First-principles data

1. amorphous indium-zinc oxide (1:5 In:Zn), hydroxyl's O at interstitial H (charge +1): r2SCAN with half a core hole (remark: such values missed their lab check; a learned potential made the glass; some sites include a lasting rearrangement of the glass) onset of the O K-edge absorption (where the cross-section reaches 0.25 Mb, with 1 eV broadening, calibrated to ZnO's measured peak, mean over 27 sites) 533.51 eV, onset of the O K-edge absorption (where the cross-section reaches 0.25 Mb, with 1 eV broadening, calibrated to ZnO's measured peak, lowest of 27 sites) 532.66 eV, onset of the O K-edge absorption (where the cross-section reaches 0.25 Mb, with 1 eV broadening, calibrated to ZnO's measured peak, highest of 27 sites) 534.28 eV, scatter (1σ) of the onset of the O K-edge absorption (over 27 sites) 0.40 eV, onset of the O K-edge absorption (where the cross-section reaches 0.25 Mb, with 1 eV broadening, calibrated to ZnO's measured peak, mean over the 6 sites where it's bonded to 1 In and 2 Zn) 533.29 eV, onset of the O K-edge absorption (where the cross-section reaches 0.25 Mb, with 1 eV broadening, calibrated to ZnO's measured peak, mean over the 19 sites where it's bonded to 3 Zn) 533.61 eV
2. diamond cubic Si (space group Fd-3m), complex of an interstitial C atom and a substitutional S impurity, Cs geometry, charge q = +1: PBEsol at r2SCAN's lattice bond length C-S (at the defect, 64-site cell, one k-point) 1.735 Å
3. SiH$_3$CH$_3$* → CH$_3$* + SiH$_3$* on tetragonal WSi$_2$(112) (Si-terminated) with 14.5 Si/nm² preadsorbed, slab cell with a surface area of 1.24 nm²: harmonic transition-state theory on rev-vdW-DF2 (remark: this method missed its lab check on clean surfaces' barriers; the surface itself rearranges; an adsorbed state may be short-lived; the layer rearranges into a lower form than its reference; the search may have missed a lower arrangement of the layer) log10 of the backward rate constant in s⁻¹ (300 °C, per site at unit coverages) -15.9
4. ordered In$_{0.25}$Al$_{0.75}$As (space group P-43m), Pd on the In site, alloy with ordered site occupancies: DD-RSH-CAM zero phonon line (electron capture at charge 0) 1.38 eV, relaxation energy (electron capture at charge 0) 0.20 eV, mean phonon energy (electron capture at charge 0) 28 meV, lower bound on the Huang Rhys factor (electron capture at charge 0) 7.0, classical barrier to nonradiative capture (electron capture at charge 0) 1.75 eV, emission peak if radiative (electron capture at charge 0) 1.18 eV